Computed values

compound  symmetry  system  theory  theoretical bandgap [eV]  expt.
SiC  Imm2  -  GFN1-xTB (tight binding)  1.10  SiC (α (hexagonal), P63mc): band gap = 3.0 eV
Pt₂PdSi  Fmmm  -  r2SCAN  0.00  -
In₆WO₁₂  R3̄  +3% biaxial strain in the (0001) plane, other dimensions held  PBEsol  1.53  -
Na₂LiSbSe₄  I4̄  on the lattice of Na2LiPSe4  CAM-B3LYP  4.95  -
HfTiSn₂C₄  P3m1  -  vdW-DF-cx  1.03  -
Ba₂AuSb  R3̄m  -  vdW-DF3-opt1  0.65  -
normal spinel Mg₂TiO₄  -  -  SCAN+rVV10  4.98  -
KLiGeF6  P312  -  RS-DDH  12.60  -
Lu₄PAsBiSb  P2/m  on the lattice of Sc4PAsBiSb  HSE06  0.00  -
TiPtSi  F4̄3m  -  r2SCAN  1.09  -
RbNa2LaI6  R3  -  WC  3.15  -
Mg₃Au₂Zn  P4/mmm  -  v2-sregTM  0.00  -